Simulation summary

When interstitial Ta in zinc-blende GaAs in F-43m (charge +1, spin 1, about C3v symmetry, nucleus: Ga with 4 As at 2.44 to 2.45 Å, 4.7 Å from the atom with the most spin, mean of 6 alike) is calculated with DFT-HSE06 (remark: the isotropic part lacks core polarization), the principal value of A(⁶⁹Ga) closest to zero is 19.2 MHz, the intermediate-magnitude principal value of the ⁶⁹Ga hyperfine tensor is 19.4 MHz and the principal value of A(⁶⁹Ga) with the greatest magnitude is 22.2 MHz. We ran DFT-HSE06 on an In_Ga-Va_Ga pair in monoclinic Ga2O3 (charge -1, spin 1, on the Ga site with 4 O at a mean 1.84 Å and the Ga site with 6 O at a mean 2.00 Å, about Cs symmetry, nucleus: Ga with 6 O at 1.92 to 2.10 Å, 8.52 Å from the atom with the most spin, mean of 2 alike) (remark: the isotropic part lacks core polarization) and found that its principal value of A(⁶⁹Ga) closest to zero is -43.5 MHz, its intermediate-magnitude principal value of the ⁶⁹Ga hyperfine tensor is -43.8 MHz and its principal value of A(⁶⁹Ga) with the greatest magnitude is -44.3 MHz. When a B_Ga-Fe_Ga pair in GaN (gallium nitride) (charge +1, spin 3, about C1 symmetry, nucleus: Ga with 4 N at 1.95 to 1.96 Å, 3.23 Å from the atom with the most spin) is calculated with DFT-HSE06 (remark: a state with opposed spins is lower; not HSE06's ground state; the isotropic part lacks core polarization), the principal value of A(⁶⁹Ga) closest to zero is 4.40 MHz, the intermediate-magnitude principal value of the ⁶⁹Ga hyperfine tensor is 5.10 MHz and the principal value of A(⁶⁹Ga) with the greatest magnitude is 7.28 MHz. We ran DFT-HSE06 on a Mg_Ga-H_i pair in GaP (gallium phosphide) (charge -1, spin 1/2, about Cs symmetry, nucleus: Ga with 4 P at 2.35 to 2.36 Å, 3.87 Å from the atom with the most spin) (remark: this charge is never the stable one; the isotropic part lacks core polarization) and found that its principal value of A(⁶⁹Ga) closest to zero is 120 MHz, its intermediate-magnitude principal value of the ⁶⁹Ga hyperfine tensor is 122 MHz and its principal value of A(⁶⁹Ga) with the greatest magnitude is 136 MHz.